[DFT (PBEsol)] Ti₃TaIn₂C₂ (112̄0) [P3m1, #156], 7.8 Å slab: density of states N(E) averaged over approximately E_F ± 0.2 eV = 0.716 states/eV per atom
[DFT (r2SCAN)] VCo₄Al₅ (101) [P4/mmm, #123], 5.5 Å slab: density of states N(E) averaged over approximately E_F ± 0.2 eV = 0.396 states/eV per atom, spin polarization near the Fermi level = 4.80 %, largest local magnetic moment (spin contribution) = 1.785 μB
[DFT (PBEsol)] Ti₃Cu (110) [P4/mmm, #123], 6.1 Å slab: density of states N(E) averaged over approximately E_F ± 0.2 eV = 1.730 states/eV per atom
[DFT (PBEsol)] SrAg₂GaS₄ (100) [I4̄2m, #121], 6.7 Å slab: density of states N(E) averaged over approximately E_F ± 0.2 eV = 0.619 states/eV per atom
[optB88-vdW] Sc4AuSe3 [P2/c], (110) surface, 9.8 Å film: density of states N(E) averaged over approximately E_F ± 0.2 eV = 0.803 states/eV per atom
[hybrid DFT (HSE06)] In₂NAs [Pmc2₁, #26]: density of states N(E) averaged over approximately E_F ± 0.2 eV = 0.031 states/eV per atom
[optPBE-vdW] Mn2AlO6 [P-31m]: density of states N(E) averaged over approximately E_F ± 0.2 eV = 0.506 states/eV per atom, spin polarization near the Fermi level = 99.96 %, largest local magnetic moment (spin contribution) = 2.365 μB
[DFT (PBEsol)] Ca₅ZnIn₄, film with its surfaces parallel to the (110) planes, approximately 8 Å thick, with Tl on the outermost In sites: density of states N(E) averaged over approximately E_F ± 0.2 eV = 0.766 states/eV per atom
[hybrid DFT (HSE06)] Sn₂Si₃C₂Ge₃ (100) [I4̄m2, #119], 7.5 Å slab: density of states N(E) averaged over approximately E_F ± 0.2 eV = 0.181 states/eV per atom
[hybrid DFT (HSE06)] MgSc3In2, (10-10) film, about 9 Å thick ({211} on the underlying cubic axes), with Ga for the outermost In: density of states N(E) averaged over approximately E_F ± 0.2 eV = 0.682 states/eV per atom
[AM05] dititanium carbide (112̄0) [P3̄m1, #164], 9.1 Å slab: density of states N(E) averaged over approximately E_F ± 0.2 eV = 0.974 states/eV per atom
[rev-vdW-DF2] V₄SnC₂Se (112̄0) [P6̄m2, #187], 6.2 Å slab: density of states N(E) averaged over approximately E_F ± 0.2 eV = 0.822 states/eV per atom
[HLE17] ScZrN₂ (110) [P4/mmm, #123], 9.0 Å slab: density of states N(E) averaged over approximately E_F ± 0.2 eV = 0.205 states/eV per atom
[r2SCAN+D3(BJ)] InBi2Se4 [R-3m], sheet, 2 layers: density of states N(E) averaged over approximately E_F ± 0.2 eV = 0.641 states/eV per atom
[DFT (r2SCAN)] Nb₄AlC₂As (112̄0) [P6̄m2, #187], 8.0 Å slab: density of states N(E) averaged over approximately E_F ± 0.2 eV = 0.626 states/eV per atom
[mBEEF] Y₂GeAs [Cmcm, #63]: density of states N(E) averaged over approximately E_F ± 0.2 eV = 0.317 states/eV per atom